Formula  Symmetry  System  Theory  Remark  Result
RhIr2  I4/mmm  -  DFT (LDA)  -  mean atomic volume 13.7 A^3/atom
hexagonal Cu₂GaInTi₂  P6̄m2, No. 187  -  PET-OMAD-S (machine-learned potential)  without LO-TO splitting  ω_max(Γ) 257 cm⁻¹
trigonal lanthanum yttriate  P3̄m1, No. 164  +2% uniaxial strain along [0001], other dimensions held  DD-r2SCANH  -  calculated energy gap 6.33 eV
BaSbAsBi  Cm  -  PET-OMat-S (machine-learned potential)  -  E_form -0.45 eV/atom
RbKTe5  Cm  -  DFT-PBEsol  -  mean atomic volume 36.9 A^3/atom
monoclinic C₂GeSi₄Sn₅  Cm, No. 8  -2% biaxial strain in the (001) plane  DFT (r2SCAN)  -  mean atomic volume 21.1 A^3/atom
tetragonal GeInNaO₄  I4̄, No. 82  -  MACE-MPA-0 (machine-learned potential)  -  C44 24.24 GPa; VRH Poisson's ratio 0.319; polycrystalline P-wave velocity 4.405 km s⁻¹; vt (polycrystal) 2.270 km s⁻¹; Debye temperature from elastic constants 294.4 K
orthorhombic CdO₆PtSn₂  Cmmm, No. 65  -0.75% uniaxial strain along [001]  BLYP  -  density of states within about 0.2 eV of the Fermi energy 0.099 states/eV per atom; strain-induced change in total energy 0.448 meV/atom; tension-positive uniaxial stress -1.395 GPa
monoclinic Cd₂O₃Zn  Cc, No. 9  -  r2SCAN50  -  calculated energy gap 4.38 eV
tetragonal Mo₂TaW₅  I4/mmm, No. 139  -  DFT-PBEsol  -  density of states within about 0.2 eV of the Fermi energy 0.455 states/eV per atom
orthorhombic Ba₂CuO₃  Immm, No. 71  -  DFT-PBEsol  -  density of states within about 0.2 eV of the Fermi energy 0.115 states/eV per atom
monoclinic Ba₂Cu₂HfSSe₄  Cm, No. 8  -  DFT-PBEsol  -  Hill shear modulus 27.41 GPa; Hill Young's modulus EH 69.98 GPa; highest Γ-point phonon frequency of the simulation cell 302.8 cm⁻¹; energy of mixing ΔE_mix (reference states: Ba₂Cu₂HfS₅ and Ba₂Cu₂HfSe₅, both in space group C2/m) 7.589 meV/atom; VRH Poisson's ratio 0.277; polycrystalline P-wave velocity 3.676 km s⁻¹